DFT results

Y2FeGa6, (111) film, about 15 Å thick (on the ordered crystal's own axes), with In for the outermost Ga by DFT-r2SCAN → electron work function 4.3 eV
SrCa2YSe4 (space group P2/m), neutral Y-on-Ca antisite defect (Y_Ca) (site 1 of 2), 32-atom supercell, referenced to the pure elements by MS-B86bl (remark: doubtful: it includes the strain energy of another functional's geometry) → defect formation enthalpy ΔHf 0.7 eV
SrAuP (space group P63/mmc), (11-20) surface, 6.5 Å film by mTASK → ionization potential 3.5 eV
tialite (Al2TiO5), Cr replacing Al (Cr_Al), 8.33% Cr doping by PBEsol+DMFT → largest paramagnetic-state d-shell local moment at long times 2.894 μB, max. d-shell μ_inst 3.048 μB
YPdGa2 (space group Cmcm) by vdW-DF3-opt1 (remark: doubtful: it includes the strain energy of another functional's geometry) → ΔHf -0.8 eV/atom
NbFeSe2 (space group P21/c), Mn substituting for Fe, 1 in 8 by rVV10 → a 7.632 angstrom, length of lattice vector b 6.144 angstrom, c lattice constant 7.912 angstrom, average distance from the dopant site to its 9 nearest neighbors 2.622 angstrom, volume change per atom 0.180 %
NbSn2PtS8 (space group P2/m), two-dimensional structure, layer number N = 1 by PET-OMat-S (machine-learned potential) (remark: doubtful: it includes the strain energy of another functional's geometry) → ΔHf -0.5 eV/atom
TiAu2 (space group I4/mmm) by r²SCAN+D3(BJ)-ATM → D(E) averaged from about 0.4 eV below to about 0.4 eV above EF 0.503 states/eV per atom, degree of spin polarisation around EF 42.36 %, largest atomic spin magnetic moment 0.481 μB